Relaxed structures from a DFT study of P on B's site at the As core of the 90° Shockley partial in BAs (F-43m)

They can include metastable forms and reference structures, such as a clean host or a free molecule. Learned potentials proposed many of the starting structures, and made any amorphous part.

The defect in the dipole's cell (As288B287P), relaxed in r2SCAN:
576
Lattice="16.5858 -16.6472 0.0114 18.557 16.6472 -0.0169 0 0 13.5337" pbc="T T T"
As 17.349 -14.208 0.025
B 19.255 -13.496 0.025
As 13.305 -11.434 0.009
As 19.161 -11.426 0.018
B 15.256 -10.732 0.02
B 21.074 -10.706 0.012
As 9.276 -8.668 0.011
As 15.211 -8.652 0.013
As 21.039 -8.657 0.009
B 17.167 -7.964 0.014
As 17.178 -5.889 0.014
As 22.97 -5.937 0.003
B 24.908 -5.303 0.019
B 7.255 -5.171 0.009
B 13.264 -5.175 0.009
B 19.138 -5.203 0.011
As 24.927 -3.279 0.02
As 30.622 -3.181 0.018
As 7.192 -3.078 0.004
As 13.339 -3.087 0.011
As 19.211 -3.131 0.013
B 26.835 -2.594 0.035
B 21.174 -2.45 0.006
B 3.219 -2.43 0.026
B 15.352 -2.414 0.012
As 32.35 -0.384 0.004
As 15.564 -0.339 0.025
B 30.395 0.258 -0.004
B 1.005 0.352 0.038
B 17.546 0.351 0.009
As 17.779 2.424 0.011
As 6.498 2.489 0.007
As 12.062 2.556 0.025
B 19.766 3.118 0.007
B 32.007 3.143 0.006
B 13.997 3.182 0.01
As 25.822 5.12 0
As 14.073 5.233 0.007
As 19.879 5.193 0.007
B 16.015 5.909 0.006
B 21.862 5.876 0.007
As 16.048 7.971 0.005
As 21.899 7.961 0.006
B 12.188 8.652 0.008
B 17.99 8.663 0.003
B 23.869 8.653 0.006
As 12.175 10.696 0.019
As 17.974 10.734 0.002
As 23.857 10.75 0.002
B 14.093 11.406 0.003
B 19.913 11.432 0.002
As 19.841 13.508 0.003
B 15.94 14.18 0
As 3.002 -0.339 0.068
B 6.748 0.394 0.079
B 11.603 0.572 0.299
B 9.952 0.567 0.994
As 9.329 2.543 1.527
As 10.303 -3.005 1.591
B 7.368 5.97 1.643
As 14.448 -14.224 1.714
B 16.362 -13.498 1.717
As 16.252 -11.427 1.711
As 22.047 -11.396 1.694
B 12.296 -10.772 1.709
B 18.184 -10.729 1.709
As 12.244 -8.654 1.7
As 18.141 -8.659 1.705
As 23.934 -8.647 1.678
B 8.283 -7.964 1.708
B 14.224 -7.965 1.708
B 20.079 -7.965 1.702
B 25.879 -7.999 1.695
As 25.875 -5.972 1.701
As 14.23 -5.87 1.708
As 20.087 -5.903 1.703
As 8.288 -5.836 1.697
B 27.795 -5.27 1.725
B 16.212 -5.193 1.708
B 22.032 -5.23 1.696
B 10.279 -5.125 1.65
As 22.085 -3.168 1.699
As 27.782 -3.22 1.737
As 4.247 -3.104 1.719
As 16.287 -3.113 1.712
B 24.031 -2.521 1.703
B 29.677 -2.474 1.709
B 6.202 -2.365 1.731
B 12.385 -2.353 1.685
B 18.273 -2.428 1.707
As 18.446 -0.352 1.711
As 24.119 -0.441 1.692
As 29.393 -0.407 1.688
B 20.428 0.338 1.694
B 33.257 0.337 1.696
B 14.689 0.367 1.729
As 26.41 2.216 1.73
As 14.893 2.443 1.704
As 20.708 2.408 1.7
As 3.652 2.454 1.71
P 28.818 2.856 1.704
B 16.854 3.129 1.704
B 22.742 3.079 1.698
B 5.527 3.196 1.69
B 11.178 3.31 1.685
As 16.958 5.201 1.698
As 22.839 5.166 1.7
As 11.204 5.314 1.692
As 28.832 5.254 1.697
B 24.844 5.828 1.707
B 13.14 5.943 1.695
B 18.92 5.894 1.698
As 13.156 7.981 1.698
As 18.96 7.969 1.696
As 24.87 7.951 1.698
B 15.086 8.667 1.695
B 20.92 8.663 1.696
As 15.068 10.724 1.693
As 20.908 10.746 1.696
B 16.993 11.422 1.693
B 22.863 11.456 1.696
As 16.924 13.488 1.69
B 18.836 14.198 1.693
As 18.637 16.289 1.699
As 12.725 -0.281 1.77
B 26.112 0.206 1.809
B 3.976 0.375 1.772
As 6.041 -0.266 1.87
As 9.846 -0.236 3.029
B 8.354 3.28 3.25
B 9.405 -2.298 3.292
As 8.334 5.302 3.313
As 17.354 -14.206 3.41
B 13.458 -13.505 3.408
B 19.258 -13.489 3.41
As 13.309 -11.435 3.409
As 19.162 -11.424 3.401
B 15.259 -10.733 3.401
B 21.079 -10.718 3.393
As 9.275 -8.668 3.402
As 15.214 -8.654 3.4
As 21.042 -8.663 3.391
B 11.252 -7.951 3.391
B 17.169 -7.965 3.397
B 22.972 -7.98 3.377
As 17.18 -5.891 3.397
As 22.97 -5.941 3.386
As 11.257 -5.83 3.371
B 24.911 -5.315 3.385
B 13.252 -5.159 3.401
B 19.139 -5.204 3.395
B 7.306 -5.111 3.399
As 24.919 -3.296 3.388
As 30.635 -3.183 3.389
As 13.306 -3.062 3.41
As 19.212 -3.133 3.396
As 7.298 -2.973 3.394
B 21.172 -2.453 3.392
B 3.203 -2.434 3.403
B 15.335 -2.407 3.409
As 21.316 -0.378 3.388
As 32.368 -0.383 3.391
As 2.984 -0.342 3.419
As 15.538 -0.332 3.449
B 23.269 0.284 3.38
B 30.406 0.264 3.366
B 1.011 0.354 3.399
B 11.788 0.397 3.445
B 17.539 0.353 3.423
As 23.652 2.346 3.425
As 17.781 2.427 3.4
As 12.025 2.484 3.373
As 6.476 2.558 3.396
B 13.972 3.146 3.392
B 19.77 3.119 3.395
As 25.825 5.12 3.422
As 14.06 5.213 3.386
As 19.882 5.197 3.39
B 27.822 5.844 3.42
B 16.008 5.896 3.389
B 21.868 5.882 3.39
B 10.253 5.974 3.376
As 10.253 7.998 3.384
As 16.043 7.961 3.385
As 21.907 7.973 3.387
B 12.192 8.656 3.387
B 17.986 8.657 3.387
B 23.885 8.672 3.388
As 12.183 10.695 3.393
As 17.971 10.728 3.385
As 23.884 10.784 3.383
B 14.1 11.404 3.386
B 19.908 11.427 3.386
As 19.834 13.502 3.384
B 15.951 14.18 3.384
B 26.819 -2.592 3.462
As 30.141 2.313 3.543
B 25.757 2.997 3.488
As 26.541 -0.595 3.705
B 6.93 0.563 3.696
B 8.573 0.558 4.404
As 24.245 -0.56 4.943
As 9.191 2.524 4.928
As 10.291 -3.005 5.043
B 7.375 5.958 5.031
As 14.445 -14.225 5.118
B 16.364 -13.5 5.105
As 16.25 -11.428 5.098
As 22.044 -11.387 5.093
B 12.292 -10.745 5.093
B 18.183 -10.73 5.094
As 12.257 -8.651 5.083
As 18.14 -8.661 5.09
As 23.939 -8.649 5.065
B 8.282 -7.965 5.097
B 14.226 -7.957 5.088
B 20.079 -7.968 5.084
B 25.875 -7.982 5.084
As 25.873 -5.952 5.089
As 14.238 -5.87 5.087
As 20.088 -5.908 5.086
As 8.288 -5.842 5.087
B 27.809 -5.301 5.102
B 16.218 -5.192 5.089
B 22.031 -5.238 5.078
B 10.273 -5.125 5.069
As 27.798 -3.272 5.12
As 22.082 -3.188 5.081
As 4.227 -3.122 5.087
As 16.3 -3.116 5.092
B 24.024 -2.573 5.071
B 29.669 -2.513 5.081
B 6.16 -2.369 5.084
B 18.285 -2.426 5.09
B 12.336 -2.347 5.124
As 18.477 -0.352 5.102
As 29.527 -0.424 5.056
B 20.454 0.344 5.09
B 33.287 0.341 5.08
B 3.855 0.371 5.126
As 26.994 2.325 5.133
As 14.877 2.443 5.095
As 20.708 2.415 5.092
As 3.649 2.461 5.093
B 16.849 3.125 5.089
B 22.722 3.097 5.1
B 28.965 3.089 5.121
B 5.53 3.216 5.093
B 11.129 3.18 5.06
As 11.176 5.24 5.062
As 16.956 5.2 5.083
As 22.836 5.179 5.086
As 28.89 5.175 5.089
B 13.119 5.908 5.075
B 18.92 5.89 5.083
B 24.837 5.855 5.096
As 13.145 7.959 5.076
As 18.959 7.966 5.08
As 24.866 7.964 5.083
B 15.082 8.648 5.075
B 20.918 8.657 5.08
As 15.071 10.704 5.07
As 20.904 10.739 5.077
B 16.994 11.417 5.077
B 22.855 11.443 5.076
As 16.931 13.486 5.074
B 18.846 14.198 5.079
As 18.672 16.293 5.086
As 5.805 -0.287 5.175
As 12.492 -0.257 5.246
B 27.561 0.288 5.229
B 14.57 0.374 5.153
As 8.679 -0.266 6.407
B 9.136 -2.328 6.667
As 21.423 -0.378 6.742
B 23.465 0.299 6.719
B 30.422 0.288 6.739
As 23.744 2.365 6.747
B 8.351 3.259 6.662
As 8.325 5.286 6.717
As 17.354 -14.206 6.801
B 19.259 -13.492 6.796
As 13.298 -11.442 6.788
As 19.165 -11.421 6.787
B 15.249 -10.735 6.788
B 21.079 -10.699 6.78
As 9.282 -8.678 6.784
As 15.209 -8.653 6.783
As 21.046 -8.646 6.777
B 11.256 -7.962 6.77
B 17.167 -7.963 6.782
B 22.981 -7.96 6.76
As 11.271 -5.854 6.753
As 17.182 -5.887 6.782
As 22.989 -5.912 6.77
B 24.935 -5.257 6.781
B 7.255 -5.17 6.778
B 13.264 -5.174 6.778
B 19.144 -5.2 6.779
As 24.967 -3.207 6.79
As 30.646 -3.223 6.759
As 7.191 -3.077 6.771
As 13.34 -3.086 6.779
As 19.224 -3.126 6.781
B 26.913 -2.586 6.833
B 3.22 -2.43 6.795
B 15.353 -2.413 6.782
B 21.196 -2.447 6.773
As 32.374 -0.378 6.763
As 3.009 -0.338 6.843
As 15.569 -0.338 6.797
B 1.019 0.354 6.817
B 6.748 0.394 6.847
B 17.556 0.352 6.785
As 17.783 2.425 6.783
As 30.012 2.364 6.804
As 6.498 2.489 6.775
As 12.061 2.556 6.791
B 25.824 3.015 6.777
B 19.772 3.117 6.784
B 31.953 3.128 6.784
B 13.995 3.183 6.777
As 25.846 5.13 6.769
As 14.072 5.234 6.773
As 19.881 5.193 6.777
B 27.838 5.845 6.771
B 16.014 5.91 6.772
B 21.866 5.875 6.78
B 10.251 5.951 6.75
As 10.252 7.982 6.756
As 16.048 7.971 6.771
As 21.9 7.961 6.775
B 12.192 8.638 6.769
B 17.99 8.663 6.771
B 23.87 8.654 6.776
As 12.184 10.673 6.777
As 17.975 10.732 6.77
As 23.857 10.751 6.77
B 14.105 11.376 6.758
B 19.914 11.432 6.771
As 19.843 13.507 6.773
B 15.948 14.177 6.761
As 27.218 -0.587 7.068
B 11.601 0.572 7.066
B 9.951 0.567 7.761
As 29.482 -0.557 8.334
As 9.329 2.542 8.294
As 23.934 -8.646 8.445
B 10.28 -5.124 8.417
As 10.303 -3.005 8.358
B 7.368 5.971 8.41
As 14.426 -14.218 8.483
B 16.35 -13.499 8.485
As 16.248 -11.427 8.478
As 22.048 -11.395 8.461
B 12.261 -10.781 8.474
B 18.182 -10.728 8.476
As 12.24 -8.67 8.467
As 18.144 -8.656 8.472
B 8.288 -7.963 8.474
B 14.215 -7.967 8.475
B 20.084 -7.958 8.469
B 25.875 -7.998 8.46
As 25.872 -5.97 8.468
As 14.231 -5.872 8.475
As 20.099 -5.894 8.469
As 8.29 -5.838 8.464
B 27.808 -5.33 8.492
B 16.214 -5.192 8.475
B 22.048 -5.213 8.464
As 27.809 -3.312 8.521
As 4.247 -3.104 8.488
As 16.294 -3.111 8.479
As 22.118 -3.146 8.468
B 29.705 -2.581 8.456
B 24.072 -2.485 8.479
B 6.202 -2.366 8.499
B 12.384 -2.352 8.452
B 18.285 -2.425 8.473
As 18.486 -0.353 8.472
As 24.25 -0.403 8.466
As 12.725 -0.281 8.536
B 20.498 0.338 8.459
B 33.247 0.342 8.465
B 3.98 0.375 8.544
B 14.688 0.368 8.495
As 26.74 2.312 8.507
As 14.891 2.445 8.47
As 20.74 2.408 8.464
As 3.655 2.454 8.479
B 28.868 2.981 8.466
B 16.852 3.131 8.471
B 22.78 3.07 8.466
B 5.529 3.197 8.458
B 11.177 3.309 8.452
As 28.833 5.118 8.46
As 16.957 5.204 8.466
As 22.854 5.163 8.464
As 11.204 5.312 8.458
B 24.856 5.833 8.473
B 13.14 5.94 8.462
B 18.92 5.895 8.466
As 13.157 7.976 8.465
As 18.96 7.97 8.464
As 24.874 7.953 8.464
B 15.087 8.662 8.463
B 20.919 8.664 8.464
As 15.07 10.716 8.463
As 20.908 10.746 8.464
B 16.992 11.42 8.461
B 22.863 11.455 8.463
As 16.921 13.487 8.458
B 18.833 14.198 8.462
As 18.631 16.29 8.472
As 6.043 -0.266 8.639
B 26.224 0.284 8.589
As 9.846 -0.236 9.796
B 8.354 3.279 10.016
B 22.973 -7.975 10.143
As 11.257 -5.833 10.136
B 9.404 -2.298 10.059
As 32.293 -0.383 10.125
B 30.263 0.291 10.113
As 29.979 2.369 10.125
As 12.024 2.485 10.14
B 31.937 3.117 10.143
As 8.334 5.301 10.08
B 10.252 5.972 10.142
B 15.938 14.18 10.149
As 17.351 -14.206 10.173
B 19.257 -13.489 10.176
As 13.291 -11.45 10.162
As 19.162 -11.423 10.167
B 15.245 -10.741 10.166
B 21.079 -10.717 10.16
As 9.28 -8.681 10.161
As 15.209 -8.659 10.164
As 21.043 -8.661 10.158
B 11.25 -7.952 10.152
B 17.166 -7.966 10.163
As 17.183 -5.89 10.162
As 22.975 -5.933 10.154
B 24.914 -5.299 10.155
B 13.252 -5.158 10.166
B 19.144 -5.199 10.161
B 7.307 -5.111 10.164
As 24.941 -3.272 10.165
As 30.634 -3.204 10.176
As 13.307 -3.062 10.176
As 19.226 -3.127 10.161
As 7.299 -2.974 10.161
B 26.856 -2.6 10.203
B 3.2 -2.434 10.171
B 15.336 -2.406 10.173
B 21.192 -2.442 10.16
As 21.387 -0.37 10.169
As 2.981 -0.342 10.188
As 15.545 -0.332 10.208
B 23.369 0.289 10.183
B 1.005 0.354 10.167
B 11.787 0.398 10.211
B 17.551 0.353 10.178
As 17.785 2.426 10.159
As 23.717 2.353 10.187
As 6.477 2.558 10.163
B 25.811 3.011 10.213
B 13.971 3.147 10.159
B 19.775 3.117 10.15
As 25.84 5.126 10.184
As 14.059 5.214 10.155
As 19.885 5.195 10.153
B 27.836 5.84 10.155
B 16.007 5.898 10.157
B 21.871 5.879 10.151
As 10.251 7.995 10.15
As 16.041 7.963 10.156
As 21.909 7.971 10.151
B 12.193 8.642 10.16
B 17.985 8.658 10.155
B 23.885 8.672 10.152
As 12.184 10.672 10.172
As 17.969 10.729 10.154
As 23.885 10.783 10.15
B 14.098 11.389 10.16
B 19.906 11.428 10.153
As 19.83 13.502 10.152
As 26.633 -0.588 10.366
B 6.931 0.562 10.464
B 8.573 0.559 11.172
As 9.192 2.524 11.695
As 14.429 -14.226 11.844
As 12.256 -8.652 11.844
As 23.936 -8.653 11.831
B 8.281 -7.967 11.849
B 25.872 -7.987 11.848
B 22.029 -5.235 11.847
B 10.273 -5.126 11.833
As 10.291 -3.005 11.809
As 29.46 -0.428 11.846
B 20.448 0.343 11.843
B 33.233 0.337 11.835
As 20.704 2.413 11.845
B 22.714 3.095 11.836
B 28.951 3.091 11.826
B 11.129 3.181 11.827
As 11.176 5.24 11.829
As 16.956 5.2 11.848
As 22.833 5.177 11.848
As 28.885 5.175 11.838
B 13.119 5.908 11.847
B 18.921 5.889 11.846
B 7.374 5.956 11.796
As 18.959 7.965 11.845
As 24.865 7.962 11.847
B 15.079 8.652 11.848
B 20.918 8.656 11.844
As 20.904 10.738 11.842
B 16.989 11.421 11.844
B 22.855 11.442 11.841
As 16.921 13.492 11.844
B 18.838 14.199 11.844
As 18.642 16.29 11.839
B 16.355 -13.504 11.863
As 16.245 -11.431 11.859
As 22.043 -11.389 11.859
B 12.288 -10.746 11.852
B 18.18 -10.733 11.859
As 18.138 -8.662 11.855
B 14.225 -7.958 11.853
B 20.077 -7.969 11.851
As 25.866 -5.96 11.856
As 14.238 -5.871 11.851
As 20.087 -5.908 11.852
As 8.288 -5.843 11.852
B 27.8 -5.301 11.87
B 16.218 -5.193 11.853
As 27.781 -3.273 11.885
As 22.086 -3.181 11.851
As 4.226 -3.123 11.853
As 16.3 -3.116 11.855
B 24.028 -2.566 11.858
B 29.647 -2.508 11.857
B 6.16 -2.37 11.851
B 18.285 -2.426 11.851
B 12.336 -2.347 11.889
As 24.287 -0.546 11.863
As 18.476 -0.351 11.857
As 5.805 -0.287 11.942
B 27.533 0.297 11.932
B 3.854 0.37 11.891
B 14.571 0.374 11.914
As 26.982 2.328 11.879
As 14.878 2.443 11.859
As 3.648 2.46 11.858
B 16.85 3.125 11.85
B 5.53 3.215 11.859
B 24.835 5.854 11.85
As 13.144 7.959 11.851
As 15.065 10.711 11.85
As 12.493 -0.257 12.01
As 8.679 -0.266 13.174
B 9.136 -2.329 13.433
As 30.133 2.31 13.389
B 8.351 3.26 13.428
B 11.257 -7.963 13.532
B 22.97 -7.976 13.526
As 11.27 -5.853 13.518
As 26.602 -0.585 13.513
As 21.344 -0.376 13.529
B 23.323 0.281 13.502
As 23.654 2.345 13.506
B 25.743 2.994 13.494
As 8.325 5.287 13.484
B 27.819 5.845 13.51
B 10.251 5.952 13.518
As 10.251 7.984 13.524
